r2SCAN predicts that TiTaSi4 (C2/m) (remark: doubtful: it includes the strain energy of another functional's geometry) has a formation enthalpy of -0.40 eV per atom.
PBEsol gives Ga4PN3 (No. 8) (remark: doubtful: it relaxed to a cell whose proportions differ from the given one's by over 8%) a formation enthalpy of -0.07 eV per atom.
SevenNet-0 (machine-learned potential) gives In3GaP3As (No. 8) a formation enthalpy of -0.25 eV per atom.
MACE-MPA-0+D3(BJ) (machine-learned potential) gives H5As2PO10 (No. 2) a formation enthalpy of -1.40 eV per atom.
PET-OMat-S (machine-learned potential) gives LiFe2ZnAs2 (No. 51) a formation enthalpy of -0.28 eV per atom.
r2SCAN predicts that Pd6GeSi2 (No. 189) has a formation enthalpy of -0.61 eV per atom.
MACE-MPA-0+D3(BJ) (machine-learned potential) predicts that Hf4As2O4BrCl (No. 1) has a formation enthalpy of -2.31 eV per atom.
SevenNet-l3i5 (machine-learned potential) predicts that Zn3MoN4 (Pmn21) has a formation enthalpy of -0.23 eV per atom.
SevenNet-0+D3(BJ) (machine-learned potential) gives MgZnO2 (No. 156) a formation enthalpy of -2.12 eV per atom.
PBE+D3 predicts that seifertite (silica) (No. 60) (remark: doubtful: it includes the strain energy of another functional's geometry) has a formation enthalpy of -2.57 eV per atom. Experimentally, SiO2 (alpha quartz, P3121) has a formation enthalpy of -910.94 kJ/mol.
PET-MAD-S 1.6 (machine-learned potential) gives HfSbCl (P3m1) (remark: doubtful: it includes the strain energy of another functional's geometry) a formation enthalpy of -0.94 eV per atom.
PET-MAD-S 1.6 (machine-learned potential) predicts that Al6P3SbAs2 (C2) has a formation enthalpy of -0.58 eV per atom.
PBE+D3 predicts that In6N5P (No. 156) (remark: doubtful: it includes the strain energy of another functional's geometry) has a formation enthalpy of 0.09 eV per atom.
r2SCAN predicts that Zr3SnO8 (No. 121) has a formation enthalpy of -3.22 eV per atom.
PBEsol gives WMo (Cmmm) a formation enthalpy of 0.00 eV per atom.
SCAN gives θ-aluminum oxide (No. 12) (remark: doubtful: it includes the strain energy of another functional's geometry) a formation enthalpy of -3.40 eV per atom. When Al2O3 (rhombohedral, R-3c) is measured, the formation enthalpy is -1675.7 kJ/mol (298 K).
MACE-MPA-0 (machine-learned potential) predicts that Na8TeSeO10 (No. 1) has a formation enthalpy of -1.54 eV per atom.
PBE predicts that SiGe (No. 164) has a formation enthalpy of 0.04 eV per atom.
r2SCAN predicts that FeSb2 (iron diantimonide) (No. 58) has a formation enthalpy of 0.14 eV per atom. Experimentally, FeSb2 (Pnnm) has a formation enthalpy of -15.1 kJ/mol, or -0.0522 eV/atom (298 K).
r2SCAN predicts that Cs2HgCl4 (cesium tetrachloromercurate) (No. 4) (remark: doubtful: it includes the strain energy of another functional's geometry) has a formation enthalpy of -1.64 eV per atom.
SCAN predicts that A15 Nb3Ga (remark: doubtful: it includes the strain energy of another functional's geometry) has a formation enthalpy of -0.27 eV per atom.
MACE-MPA-0 (machine-learned potential) predicts that SnPbSi2CGe3 (No. 6) has a formation enthalpy of 0.33 eV per atom.
MACE-MPA-0 (machine-learned potential) gives In2Ga3AlP6 (No. 8) a formation enthalpy of -0.37 eV per atom.
r²SCAN+D3(BJ)-ATM gives Ti3F6Br2Cl4 (C2/m) a formation enthalpy of -2.66 eV per atom.